Q: What does HSE give for a Te$_{O}$ center in α-quartz O$_{2}$Si (space group #154) (charge +1, spin 1/2, about C1 symmetry, nucleus: Te with 2 Si at 2.45 to 2.47 Å, part of the defect and with the most spin) (remark: the isotropic part lacks core polarization; in a test radical the isotropic part was over 25% off the all-electron value)?
A: The isotropic ¹²⁵Te hyperfine coupling a is 433 MHz and the anisotropic ¹²⁵Te hyperfine constant b (A∥ = a + 2b) is -1041 MHz.

Q: What does DD-PBE0 on HSE06 geometries give for Te$_{Si}$-Pt$_{Si}$ in diamond cubic Si (charge +1, spin 1/2, about Cs symmetry, nucleus: Te with 3 Si at 2.57 Å and 1 Pt at 2.59 Å, part of the defect, 2.59 Å from the atom with the most spin) (remark: rough, as it's sensitive to the k-mesh; the isotropic part lacks core polarization)?
A: The isotropic ¹²⁵Te hyperfine coupling a is 77.6 MHz and the anisotropic ¹²⁵Te hyperfine constant b (A∥ = a + 2b) is 4.97 MHz.